[HSE06] GeSi3 (space group P-4m2), As on Si's site, an ordered alloy, on the 2g site with 2 Si + 2 Ge neighbours at a mean 2.38 Å (remark: a further charge may be stable; this method missed its lab check): most positive stable charge state = 1 e, lowest value of q among the stable charge states = 0.00 e